Formula, Space group, System, Theory, Remark, Result
ScCoSi, "P4/nmm, tetragonal", -, DFT (r2SCAN), the magnetic order is undecided, largest local moment 0.22 Bohr magnetons; net magnetization 0.00 T; magnitude of the spin polarisation P at the Fermi energy 0.00 %; min(E_non-FM) − EFM -1 meV per magnetic atom
Be3Ge2SiAs6, "Pna21, orthorhombic", -, r2SCAN+rVV10, -, ρ 4.66 g/cm³; energy relative to competing phases 14 meV per atom; atomization energy per atom 3.83 eV atom⁻¹
Sn3O2F2, "Pbcn, orthorhombic", -, r2SCAN+rVV10, -, cell volume per atom 17.3 Å³/atom
Cu3PS4, I-42m, interstitial H, "the study of a defect (r2SCAN+rVV10, against HSE06's band edges)", -, "defect formation energy E_f (EF at midgap, most favorable chemical potentials) 1.88 eV; defect formation energy of interstitial hydrogen in the +1 charge state for EF at the top of the valence band 1.02 eV"
TiSn2O4, "P42/mbc, tetragonal", face: (0 0 1), DFT (r2SCAN), -, proportion of the equilibrium crystal habit covered by {001} faces 0.0 %
ScPt4Zn11, "P4/mmm, tetragonal", -, DFT-PBEsol, -, formation energy -0.46 eV atom⁻¹
YZn3, "Pnma, orthorhombic", -, DFT (r2SCAN), -, net magnetization 0.00 Bohr magnetons per atom
Co4Ge, "R-3m, rhombohedral", -, DFT (r2SCAN), -, cell volume per atom 11.3 Å³/atom
LiBaSrMg2AlN4, P21/m, (001) surface, DFT (r2SCAN), -, surface energy σ 0.83 J/m2
LuO(OH), "P21/m, monoclinic", -, DFT (r2SCAN), -, formation energy -2.84 eV atom⁻¹
Na2Sn3ON2, Cm, -, r2SCAN+rVV10, -, ρ 4.77 g/cm³; energy relative to competing phases 177 meV per atom; atomization energy per atom 3.57 eV atom⁻¹
Sr2AlNbO6, Fm-3m, (110) surface, DFT (r2SCAN), -, surface energy σ 1.46 J/m2
(0 1 1) SrSbO3 surface, "P21/c, monoclinic", -, DFT (r2SCAN), -, VBM depth below vacuum 3.38 eV
(10-11) Ti2BP surface, "P63/mmc, hexagonal", -, DFT (r2SCAN), -, surface energy σ 2.06 J/m2
(1 0 1) BiAsO4 surface, "I41/a, tetragonal", -, DFT (r2SCAN), -, VBM depth below vacuum 6.61 eV
BaIrTe2, P4/nmm, (001) surface, DFT-PBEsol, -, surface energy σ 0.14 J/m2
NaSiTe2, "P-421c, tetragonal", -, DFT-PBEsol, -, calculated Eg^dir 1.40 eV
(0 0 1) Sc4P3 surface, "I4/mmm, tetragonal", -, DFT (r2SCAN), -, surface energy σ 0.91 J/m2
Sr2MnSi2O7, "P-421m, tetragonal", O self-interstitial (O_{i}), r2SCAN+U, -, E_bind (single O interstitial) -0.26 eV; lattice volume expansion due to a single oxygen interstitial -10.4 Å^3; O-induced change in net cell magnetic moment (one atom added) 0.00 Bohr magnetons; magnitude of the relaxation volume of a single O interstitial 10.4 Å^3
Pr2Co2Al, C2/c, -, DFT (r2SCAN), -, modulus of rigidity 24 GPa; modulus of elasticity in tension 65 GPa
NaNb8In, "Pmma, orthorhombic", -, r2SCAN+rVV10, -, elongation of the Wulff shape 1.09; flatness of the equilibrium crystal shape 4.87; largest {hkl} Wulff area fraction 72 %; surface energy weighted by Wulff facet area fractions 0.80 J/m2; 5 nm particle formation energy 0.236 eV atom⁻¹; particle sphericity from the Wulff construction 0.61
VBO4, "Pnma, orthorhombic", -, r2SCAN+rVV10, -, net magnetization 0.00 Bohr magnetons per atom
Cd2BeTe3, P21/c, -, r2SCAN+rVV10, -, calculated band gap Eg 1.94 eV
Y3TiO6, "R-3, rhombohedral", -, r2SCAN+U, -, calculated Eg^dir 1.67 eV; calculated band-gap energy (incl. SOC) 1.67 eV